Calculated properties

compound; symmetry; case; functional; remark; result
Au5Ag; Cmmm; (100) slab, film 12.4 angstroms in thickness; GGA-PBEsol; -; calculated band gap Eg 0.00 eV
BaMgGa3; I-4m2; -; HSE06 hybrid DFT; doubtful: it includes the strain energy of another functional's geometry; ΔEf -0.42 eV per atom
ZrMoGe; Pnma; (001) surface, 4.1 Å film; HSE12s; -; calculated band gap Eg 0.00 eV
La2VIr4Si3; P-4m2; Ga substituting for Si (5-fold site), 1 in 9; HISS; -; "DOS within ~0.4 eV of EF 0.366 states/eV per atom; spin polarization near EF -11.84 %; net spin magnetic moment per cell 5.53 μB; largest on-site spin moment 1.844 μB"